Calculated properties

compound, system, method, remark, result
Ge dangling bond (backed by two Ge and one Si) with B in place of the Ge near the interface of SiO2 on relaxed Si0.25Ge0.75(001), "located in Si0.25Ge0.75, interface 2 at a distance of 0.5 Å", hybrid DFT (HSE06), one site in one model, "net spin magnetic moment in charge state 0 0.00 μ_B; B–Si bond length, the shortest bond of the B atom, in charge state 0 2.005 Å; net atomic charge on the B atom from IAO population analysis, charge state 0 -0.39 e"
Si dangling bond (backed by two Si and one O) with added OH near the interface of SiO2 on Si0.75Ge0.25(001) strained to Si, "located in Si0.75Ge0.25, interface 2 at a distance of 0.8 Å", hybrid DFT (HSE06), one site in one model, net spin magnetic moment in charge state 0 0.00 μ_B
H_i near the interfaces of HfO2 with a SiO2 interlayer on Si(110), "6.5 Å into Si, measured from interface 1, the upper (110) Si face in contact with SiO2, 2 Si bonds (q = +1), 1 Si bonds (q = -1)", hybrid DFT (HSE06), one site in one model, "net spin magnetic moment in charge state +1 0.00 μ_B; H–Si bond length, the shortest bond of the H atom, in charge state +1 1.587 Å; net atomic charge on the H atom from IAO population analysis, charge state +1 -0.13 e"
V_O–2H complex near the a-HfO2/a-SiO2 interface in model 2, "within non-crystalline HfO2, 1.0 Å from interface no. 1", hybrid DFT (HSE06), one site in one model, "net spin magnetic moment in charge state +1 1 μ_B; largest Hirshfeld-projected spin on any one atom, an Hf atom, charge state +1 0.42 μ_B"
near-interface V_O–N complex for SiO2 on polar-face 4H-SiC, "0.7 Å into the amorphous SiO2 from interface 2, the C face (000-1) of 4H-SiC against SiO2", hybrid DFT (HSE06), one site in one model, "net spin magnetic moment in charge state 0 1 μ_B; N–C bond length, the shortest bond of the N atom, in charge state 0 1.407 Å; net atomic charge on the N atom from IAO population analysis, charge state 0 -0.60 e; largest Hirshfeld-projected spin on any one atom, an N atom, charge state 0 0.56 μ_B"
an O vacancy with added N near the interface of amorphous HfO2 on amorphous In2O3, 0.0 Å into the amorphous HfO2 from interface 1, hybrid DFT (HSE06), one site in one model; the defect moves or rebonds away from this site; its depth differs with its charge, "net spin magnetic moment in charge state +5 0.00 μ_B; N–O bond length, the shortest bond of the N atom, in charge state +5 1.234 Å; net atomic charge on the N atom from IAO population analysis, charge state +5 0.39 e"
N_O point defect close to the interface of amorphous Al2O3 on amorphous InGaZn4O7, "a-Al2O3 side, 5.2 Å from interface 1, site with 3 Al nearest neighbors", hybrid DFT (HSE06), one site in one model, "net spin magnetic moment in charge state 0 1 μ_B; N–Al bond length, the shortest bond of the N atom, in charge state 0 1.858 Å; net atomic charge on the N atom from IAO population analysis, charge state 0 -0.77 e; largest Hirshfeld-projected spin on any one atom, an N atom, charge state 0 0.69 μ_B"
one Se atom on freestanding graphene bearing a divacancy whose 4 pore-rim carbon atoms have been exchanged for N, at the TS for diffusion through the layer, HSE06-D3(BJ) on r2SCAN+rVV10 geometries, "the top is no saddle, but the path's highest minimum; the spin state depends on the k-mesh", total spin moment M_s 0.00 μ_B
normal Si–Si bond plus 2 extra Cl atoms near the interface of SiO2 with Si(001) (model 2), "in the silicon, 1.9 Å away from interface 1", hybrid DFT (HSE06), one site in one model; the defect moves or rebonds away from this site; its depth differs with its charge, net spin magnetic moment in charge state -2 0.00 μ_B
O vacancy plus F close to the interface between orthorhombic-phase Hf0.5Zr0.5O2(100) and amorphous Al2O3, "within non-crystalline Al2O3, 0.0 Å from interface no. 1", hybrid DFT (HSE06), one site in one model, "net spin magnetic moment in charge state 0 1 μ_B; F–Al bond length, the shortest bond of the F atom, in charge state 0 1.949 Å; net atomic charge on the F atom from IAO population analysis, charge state 0 -0.49 e; largest Hirshfeld-projected spin on any one atom, an Zr atom, charge state 0 0.39 μ_B"
one C atom on free-standing graphene with a single C vacancy whose 3 rim atoms are replaced by N, at its landing spot on the sheet, RPBE-D3(0) on r2SCAN+rVV10 geometries, -, total spin moment M_s 0.85 μ_B
interstitial O atom in the vicinity of the a-La2O3/a-SiO2 interface, "inside the amorphous La2O3 film, 3.2 Å off interface 1, +2 state bonded to 4 lanthanum and 1 oxygen, -2 state bonded to 4 lanthanum", hybrid DFT (HSE06), one site in one model; its depth differs with its charge, "net spin magnetic moment in charge state -1 1 μ_B; O–La bond length, the shortest bond of the O atom, in charge state -1 2.461 Å; net atomic charge on the O atom from IAO population analysis, charge state -1 -0.54 e; largest Hirshfeld-projected spin on any one atom, an O atom, charge state -1 0.62 μ_B"
V_Al near the interface of coherently strained Al0.5Ga0.5N on GaN(0001), "1.0 Å deep in Al0.5Ga0.5N, from interface 2 (N-polar (000-1) GaN against Al0.5Ga0.5N), 4-fold N coordinated", hybrid DFT (HSE06), one site in one model; the defect moves or rebonds away from this site, net spin magnetic moment in charge state +3 0.00 μ_B; minimum N–N distance across the vacancy (q = +3) 1.26 Å
interstitial C atom in the vicinity of the a-HfO2/a-InGaZn4O7 interface, "4.5 Å into the amorphous InGaZn4O7 from interface 2, bonded to 3 O at charge +4, bonded to 1 Ga + 2 O at charge +2", hybrid DFT (HSE06), one site in one model, "net spin magnetic moment in charge state +4 0.00 μ_B; C–O bond length, the shortest bond of the C atom, in charge state +4 1.246 Å; net atomic charge on the C atom from IAO population analysis, charge state +4 0.72 e"
Al vacancy close to the Si3N4/Al0.25Ga0.75N interface for the two polar orientations of Al0.25Ga0.75N, "interface 1 (Si3N4 against metal-polar (0001) Al0.25Ga0.75N), 3.2 Å into Al0.25Ga0.75N, bonded to 4 N", hybrid DFT (HSE06), one site in one model, "net spin magnetic moment in charge state 0 3 μ_B; minimum N–N distance across the vacancy (q = 0) 3.45 Å; largest Hirshfeld-projected spin on any one atom, an N atom, charge state 0 0.74 μ_B"
V_O + S near the interface of a-Al2O3 on a-In3GaZn2O8, "within non-crystalline Al2O3, 0.4 Å from interface no. 1", hybrid DFT (HSE06), one site in one model; the passivant doesn't stay bonded at the defect; its depth differs with its charge, "net spin magnetic moment in charge state +6 0.00 μ_B; S–O bond length, the shortest bond of the S atom, in charge state +6 1.479 Å; net atomic charge on the S atom from IAO population analysis, charge state +6 1.72 e"
O_i at the SiO2/Al0.25Ga0.75N interface for both polarities of Al0.25Ga0.75N, "0.3 Å into the amorphous SiO2 from interface 2, the N face, (000-1), of Al0.25Ga0.75N against SiO2, bonded to 1 Ga + 1 O + 1 Si at charge +2, bonded to 1 Ga + 1 Si at charge -2", hybrid DFT (HSE06), one site in one model; the defect moves or rebonds away from this site, "net spin magnetic moment in charge state 0 0.00 μ_B; O–Si bond length, the shortest bond of the O atom, in charge state 0 1.590 Å; net atomic charge on the O atom from IAO population analysis, charge state 0 -0.86 e"
interstitial O near the interface of Al2O3 on Ga-terminated GaAs(001), "2.4 Å into the GaAs from interface 2, the lower cation-terminated (001) face of GaAs against Al2O3, bonded to 1 As + 1 Ga at charge 0, bonded to 4 Ga at charge -2", hybrid DFT (HSE06), one site in one model; its depth differs with its charge, "net spin magnetic moment in charge state -2 0.00 μ_B; O–Ga bond length, the shortest bond of the O atom, in charge state -2 1.992 Å; net atomic charge on the O atom from IAO population analysis, charge state -2 -0.80 e"
"As monovacancy near the interface of HfO2-capped, Ga-terminated GaAs(001)", "distance into GaAs from interface 1 of 4.7 Å, interface 1 being the upper (001) face of GaAs with cation termination, against HfO2, neighbours 4 Ga", hybrid DFT (HSE06), one site in one model, "net spin magnetic moment in charge state +2 1 μ_B; minimum Ga–Ga distance across the vacancy (q = +2) 4.26 Å; largest Hirshfeld-projected spin on any one atom, an Ga atom, charge state +2 0.32 μ_B"
N_O point defect close to the interface of amorphous Al2O3 on amorphous InGaZnO4, "distance to interface 2 = 2.7 Å, in a-InGaZnO4, nearest neighbors 1 × Ga, 2 × In, 1 × Zn", hybrid DFT (HSE06), one site in one model, "net spin magnetic moment in charge state +2 1 μ_B; N–O bond length, the shortest bond of the N atom, in charge state +2 1.329 Å; net atomic charge on the N atom from IAO population analysis, charge state +2 -0.26 e; largest Hirshfeld-projected spin on any one atom, an N atom, charge state +2 0.64 μ_B"
"substitutional F at a non-bridging O site bonded to one Si, near the interface of amorphous SiO2 on single-layer MoS2", "within non-crystalline SiO2, 1.5 Å from interface no. 1", HSE06+D3(BJ), one site in one model, "net spin magnetic moment in charge state 0 0.00 μ_B; F–Si bond length, the shortest bond of the F atom, in charge state 0 1.586 Å; net atomic charge on the F atom from IAO population analysis, charge state 0 -0.55 e"
W_Hf near the a-HfO2/monolayer WSe2 interface, "a-HfO2 side, 1.8 Å from interface 1, site with 5 O nearest neighbors", HSE06+D3(BJ), one site in one model, "net spin magnetic moment in charge state 0 2 μ_B; W–O bond length, the shortest bond of the W atom, in charge state 0 1.890 Å; net atomic charge on the W atom from IAO population analysis, charge state 0 1.55 e; largest Hirshfeld-projected spin on any one atom, an W atom, charge state 0 1.49 μ_B"
V_O defect in the interface region of HfO2 on GaN(0001), "1.9 Å inside the a-HfO2 layer, measured from interface 2 with the N-face (000-1) of GaN, site bonded to 2 Hf atoms", hybrid DFT (HSE06), one site in one model, net spin magnetic moment in charge state -2 0.00 μ_B; minimum Hf–Hf distance across the vacancy (q = -2) 2.97 Å
one S atom on a suspended h-BN monolayer with a N-centred tetravacancy (the N and its three nearest neighbours removed), at its landing spot on the sheet, HSE06-D3(BJ) on r2SCAN+rVV10 geometries, bonds of the sheet break open, "total spin moment M_s 0.00 μ_B; maximum magnitude of an atomic moment opposed to the main moment, PAW-sphere integrated 0.56 μ_B; largest absolute atomic moment inside the PAW augmentation sphere 0.57 μ_B; calculated zone-center energy gap in a periodic sheet of 68 atoms 1.45 eV"
C_O with added H near the a-Al2O3/a-InGa3Zn2O8 interface, "within non-crystalline InGa3Zn2O8, 1.8 Å from interface no. 1", hybrid DFT (HSE06), one site in one model; the passivant doesn't stay bonded at the defect; its depth differs with its charge, "net spin magnetic moment in charge state +4 1 μ_B; largest Hirshfeld-projected spin on any one atom, an Ga atom, charge state +4 0.43 μ_B"
interstitial H near the interface of Al2O3 on Al0.25Ga0.75N(0001), "4.6 Å into the amorphous Al2O3 from interface 2, the N face, (000-1), of Al0.25Ga0.75N against Al2O3, bonded to 1 O at charge +1, bonded to 2 Al at charge -1", hybrid DFT (HSE06), one site in one model, "net spin magnetic moment in charge state 0 1 μ_B; net atomic charge on the H atom from IAO population analysis, charge state 0 0.07 e; largest Hirshfeld-projected spin on any one atom, an H atom, charge state 0 0.48 μ_B"
"one P atom on free-standing monolayer 1H-WSe2 lacking two Se atoms, one from each face and as near each other as possible", at the TS for diffusion through the layer, r2SCAN+rVV10, bonds of the sheet break open, total spin moment M_s 1 μ_B
adatom of N on free-standing monolayer ZrNCl (β), -, hybrid DFT (HSE06), "the same atoms are lower as another defect; such sites, shapes and spins missed their lab check", net magnetic moment from spin at q = +1 0.0 μ_B; net magnetic moment from spin at q = 0 1 μ_B
a regular Ge-Ge bond with added 2 F near the interface of GeO2 on Ge(001), 1.1 Å into the Ge from interface 1, hybrid DFT (HSE06), one site in one model, net spin magnetic moment in charge state 0 0.00 μ_B
complex of one nitrogen vacancy and 2 hydrogen atoms near the interface of Al2O3 on GaN(0001), "Al2O3/GaN interface 1, gallium-polar (0001) orientation of the GaN, 1.5 Å into the GaN", hybrid DFT (HSE06), one site in one model, net spin magnetic moment in charge state -1 0.00 μ_B
H-decorated As vacancy near the Al2O3 interface on the In-terminated InAs(001) surface, "2.0 Å deep in InAs, from interface 1 at its cation-terminated top (001) face bordering Al2O3", hybrid DFT (HSE06), one site in one model; its depth differs with its charge, "net spin magnetic moment in charge state +1 1 μ_B; H–In bond length, the shortest bond of the H atom, in charge state +1 2.001 Å; net atomic charge on the H atom from IAO population analysis, charge state +1 -0.17 e; largest Hirshfeld-projected spin on any one atom, an In atom, charge state +1 0.45 μ_B"
boron on the silicon site near the Si4O5N2/silicon(001) interface, "mixed N/O coordination (1 N, 3 O), 1.5 Å inside a-Si4O5N2 from interface 2", hybrid DFT (HSE06), one site in one model, "net spin magnetic moment in charge state -1 0.00 μ_B; B–O bond length, the shortest bond of the B atom, in charge state -1 1.451 Å; net atomic charge on the B atom from IAO population analysis, charge state -1 0.59 e"